r2SCAN meta-GGA gives Zr$_{2}$Mn$_{3}$Ni [#166] a net spin moment of 1.23 Bohr magnetons per atom.
r²SCAN+rVV10 gives tungsten sulfoselenide [#164] a net spin moment of 0.00 Bohr magnetons per atom.
r²SCAN+rVV10 predicts that AlB2-type calcium disilicide has a net spin moment of 0.00 Bohr magnetons per atom.
r2SCAN meta-GGA gives Na$_{3}$Sn [#139] a net spin moment of 0.00 Bohr magnetons per atom.
r2SCAN meta-GGA predicts that SrPd$_{3}$O$_{6}$ [#65] has a net spin moment of 0.00 Bohr magnetons per atom.
r2SCAN meta-GGA gives Ga$_{5}$As$_{3}$Se$_{3}$ [#8] a net spin moment of 0.00 Bohr magnetons per atom.
r2SCAN meta-GGA predicts that CaZnSiO$_{4}$·H$_{2}$O [#9] has a net spin moment of 0.00 Bohr magnetons per atom.
HSE06+D3 predicts that pyroxene-type BiGaO$_{3}$ has a net spin moment of 0.00 Bohr magnetons per atom.
r²SCAN+rVV10 gives La$_{3}$SbTe$_{3}$ [#11] a net spin moment of 0.00 Bohr magnetons per atom.
r2SCAN meta-GGA gives Ba$_{2}$MgH$_{6}$ [#164] a net spin moment of 0.00 Bohr magnetons per atom.
r²SCAN+rVV10 predicts that Cu2AlBSe4 [I-4] has a net spin moment of 0.00 Bohr magnetons per atom.
r²SCAN+rVV10 gives TlScS2 [P63/mmc] a net spin moment of 0.00 Bohr magnetons per atom.
r2SCAN meta-GGA predicts that Mg$_{5}$CdO$_{6}$ [#12] has a net spin moment of 0.00 Bohr magnetons per atom.
r²SCAN+rVV10 predicts that ordered Mg$_{0.25}$Cd$_{0.75}$Te [#38] has a net spin moment of 0.00 Bohr magnetons per atom.
r²SCANh gives Sc$_{2}$MoO$_{6}$ [#136] a net spin moment of 0.00 Bohr magnetons per atom.
r2SCAN meta-GGA predicts that Sc$_{4}$Co$_{3}$Al$_{16}$ [#123] has a net spin moment of 0.00 Bohr magnetons per atom.
r2SCAN meta-GGA gives Ba4SrHf5O15 [R-3m] a net spin moment of 0.00 Bohr magnetons per atom.
r²SCAN+D4 gives TaSe$_{5}$ [#63] a net spin moment of 0.00 Bohr magnetons per atom.
r2SCAN meta-GGA gives Sc$_{4}$P$_{3}$S [#65] a net spin moment of 0.00 Bohr magnetons per atom.
HSE06 hybrid DFT gives Pb$_{4}$HfTi$_{3}$O$_{12}$ [#107] a net spin moment of 0.00 Bohr magnetons per atom.
r²SCAN+rVV10 gives SbSe$_{2}$ [#12] a net spin moment of 0.00 Bohr magnetons per atom.
HSE06+D3 gives TlLaI [#129] a net spin moment of 0.00 Bohr magnetons per atom.
r2SCAN meta-GGA gives Sc$_{2}$CoAl$_{8}$ [#123] a net spin moment of 0.00 Bohr magnetons per atom.
optB86b-vdW gives In3S4 [R-3m] a net spin moment of 0.00 Bohr magnetons per atom.